Calculated properties

Calculations on Pb2TiO4 (space group Pnma) with r2SCAN shifted to the HSE06 gap yield a refractive index in the long-wavelength limit of 2.19, an optical dielectric constant of 4.80, a n(589 nm) of 2.28, a long-wavelength birefringence of 0.072, a birefringence (λ = 589 nm) of 0.081 and an Abbe coefficient of 19. With r2SCAN+U+rVV10 shifted to the HSE06 gap, we obtain for NiSb2F12 (space group P-1) a refractive index in the long-wavelength limit of 1.51, an optical dielectric constant of 2.29, a n(589 nm) of 1.53, a long-wavelength birefringence of 0.006, a birefringence (λ = 589 nm) of 0.006 and an Abbe coefficient of 66. With r2SCAN shifted to the HSE06 gap, we obtain for AgCuIn2S4 (space group I-4) a refractive index in the long-wavelength limit of 2.63, an optical dielectric constant of 6.89, a n(589 nm) of 2.75, a long-wavelength birefringence of 0.024, a birefringence (λ = 589 nm) of 0.090 and a direct absorption onset at α = 1 μm⁻¹ of 1.31 eV. With r2SCAN shifted to the HSE06 gap, we obtain for SrPdCr2O8 (space group P-3) a refractive index in the long-wavelength limit of 2.30, an optical dielectric constant of 5.29, a n(589 nm) of 2.51, a long-wavelength birefringence of 0.080, a birefringence (λ = 589 nm) of 0.154 and a direct absorption onset at α = 1 μm⁻¹ of 2.88 eV. Calculations on Co2PdRhO6 (space group R3) with r2SCAN+U shifted to the HSE06 gap yield a refractive index in the long-wavelength limit of 3.45, an optical dielectric constant of 11.9, a n(589 nm) of 5.15, a long-wavelength birefringence of 0.158, a birefringence (λ = 589 nm) of 1.274 and a direct absorption onset at α = 1 μm⁻¹ of 1.92 eV. Measurements on SnSe2 (CdI2 type, P-3m1) find a size of the birefringence of 0.38 (single crystal, at 1000 nm). Measurements on SnSe2 (P-3m1) find a refractive index of 3.26 (at 589 nm, middle principal value) and an electronic permittivity of 10.7 (in the basal plane, infrared reflectivity). Calculations on SnSe2 (space group I-42d) with r2SCAN+rVV10 shifted to the HSE06 gap yield a refractive index in the long-wavelength limit of 2.68, an optical dielectric constant of 7.17, a n(589 nm) of 3.12, a long-wavelength birefringence of 0.028, a birefringence (λ = 589 nm) of 0.066 and a direct absorption onset at α = 1 μm⁻¹ of 2.12 eV. Calculations on RbDyS2 (space group R-3m) with r2SCAN+rVV10 shifted to the HSE06 gap yield a refractive index in the long-wavelength limit of 2.15, an optical dielectric constant of 4.61, a n(589 nm) of 2.24, a long-wavelength birefringence of 0.085, a birefringence (λ = 589 nm) of 0.106 and an Abbe coefficient of 16. Calculations on KCd4SbP2 (space group R-3m) with r2SCAN+rVV10 shifted to the HSE06 gap yield a refractive index in the long-wavelength limit of 3.52, an optical dielectric constant of 12.4, a n(589 nm) of 3.79, a long-wavelength birefringence of 0.469, a birefringence (λ = 589 nm) of 0.169 and a direct absorption onset at α = 1 μm⁻¹ of 1.36 eV. Calculations on C4H10INO (space group P21/c) with r2SCAN+rVV10 shifted to the HSE06 gap yield a refractive index in the long-wavelength limit of 1.71, an optical dielectric constant of 2.91, a n(589 nm) of 1.73, a long-wavelength birefringence of 0.039, a birefringence (λ = 589 nm) of 0.043 and an Abbe coefficient of 37. Calculations on Sr2GaNbO6 (space group I4/m) with r2SCAN shifted to the HSE06 gap yield a refractive index in the long-wavelength limit of 2.05, an optical dielectric constant of 4.21, a n(589 nm) of 2.10, a long-wavelength birefringence of 0.006, a birefringence (λ = 589 nm) of 0.006 and an Abbe coefficient of 32. Calculations on C18H10F2N2O4 (space group P-1) with r2SCAN+rVV10 shifted to the HSE06 gap yield a refractive index in the long-wavelength limit of 1.96, an optical dielectric constant of 3.86, a n(589 nm) of 2.18, a long-wavelength birefringence of 0.567, a birefringence (λ = 589 nm) of 0.773 and a direct absorption onset at α = 1 μm⁻¹ of 2.27 eV. With r2SCAN+rVV10 shifted to the HSE06 gap, we obtain for C14H14O4 (space group P21) a refractive index in the long-wavelength limit of 1.68, an optical dielectric constant of 2.82, a n(589 nm) of 1.70, a long-wavelength birefringence of 0.151, a birefringence (λ = 589 nm) of 0.164 and an Abbe coefficient of 40. With r2SCAN+rVV10 shifted to the HSE06 gap, we obtain for C5H12N2S (space group C2/c) a refractive index in the long-wavelength limit of 1.73, an optical dielectric constant of 2.99, a n(589 nm) of 1.77, a long-wavelength birefringence of 0.237, a birefringence (λ = 589 nm) of 0.276 and an Abbe coefficient of 25. With r2SCAN shifted to the HSE06 gap, we obtain for CaMg5Se6 (space group C2/m) a refractive index in the long-wavelength limit of 2.41, an optical dielectric constant of 5.79, a n(589 nm) of 2.53, a long-wavelength birefringence of 0.002, a birefringence (λ = 589 nm) of 0.003 and an Abbe coefficient of 16. With r2SCAN shifted to the HSE06 gap, we obtain for CuSn(BO3)2 (space group P-1) a refractive index in the long-wavelength limit of 1.80, an optical dielectric constant of 3.24, a n(589 nm) of 1.83, a long-wavelength birefringence of 0.138, a birefringence (λ = 589 nm) of 0.152 and an Abbe coefficient of 46. Calculations on Rb2ZnO2 (space group Ibam) with r2SCAN shifted to the HSE06 gap yield a refractive index in the long-wavelength limit of 1.77, an optical dielectric constant of 3.13, a n(589 nm) of 1.81, a long-wavelength birefringence of 0.051, a birefringence (λ = 589 nm) of 0.055 and an Abbe coefficient of 26. With r2SCAN+rVV10 shifted to the HSE06 gap, we obtain for Na3PrHo2Se6 (space group C2/m) a refractive index in the long-wavelength limit of 2.38, an optical dielectric constant of 5.64, a n(589 nm) of 2.54, a long-wavelength birefringence of 0.136, a birefringence (λ = 589 nm) of 0.185 and an Abbe coefficient of 11. With r2SCAN+U+rVV10 shifted to the HSE06 gap, we obtain for CoTa2F12 (space group P-1) a refractive index in the long-wavelength limit of 1.57, an optical dielectric constant of 2.46, a n(589 nm) of 1.58, a long-wavelength birefringence of 0.018, a birefringence (λ = 589 nm) of 0.019 and an Abbe coefficient of 59. With r2SCAN+U shifted to the HSE06 gap, we obtain for Na4NiRhO6 (space group C2) a refractive index in the long-wavelength limit of 2.81, an optical dielectric constant of 7.92, a long-wavelength birefringence of 0.780, a birefringence (λ = 589 nm) of 0.436, a direct absorption onset at α = 1 μm⁻¹ of 1.56 eV and a computed energy difference ΔE (absorption onset minus band gap) of 0.02 eV. Calculations on Cs2ZrI2Br4 (space group I4/mmm) with r2SCAN+rVV10 shifted to the HSE06 gap yield a refractive index in the long-wavelength limit of 1.98, an optical dielectric constant of 3.94, a n(589 nm) of 2.08, a long-wavelength birefringence of 0.068, a birefringence (λ = 589 nm) of 0.101 and an Abbe coefficient of 12. With r2SCAN+U shifted to the HSE06 gap, we obtain for TiTa2O6 (space group C2/m) a refractive index in the long-wavelength limit of 3.00, an optical dielectric constant of 8.98, a long-wavelength birefringence of 1.159, a birefringence (λ = 589 nm) of 0.282, a direct absorption onset at α = 1 μm⁻¹ of 0.78 eV and a computed energy difference ΔE (absorption onset minus band gap) of 0.07 eV. With r2SCAN+rVV10 shifted to the HSE06 gap, we obtain for CrW2Se2S4 (space group R3m) a refractive index in the long-wavelength limit of 3.89, an optical dielectric constant of 15.1, a n(589 nm) of 4.03, a long-wavelength birefringence of 1.328, a birefringence (λ = 589 nm) of 1.116 and a direct absorption onset at α = 1 μm⁻¹ of 0.78 eV. With r2SCAN shifted to the HSE06 gap, we obtain for NaO3 (space group Imm2) a refractive index in the long-wavelength limit of 1.60, an optical dielectric constant of 2.55, a n(589 nm) of 1.65, a long-wavelength birefringence of 0.470, a birefringence (λ = 589 nm) of 0.538 and an Abbe coefficient of 12. With r2SCAN shifted to the HSE06 gap, we obtain for K2CeCu2S4 (space group C2/m) a refractive index in the long-wavelength limit of 2.51, an optical dielectric constant of 6.29, a n(589 nm) of 3.05, a long-wavelength birefringence of 0.564, a birefringence (λ = 589 nm) of 1.347 and a direct absorption onset at α = 1 μm⁻¹ of 1.50 eV.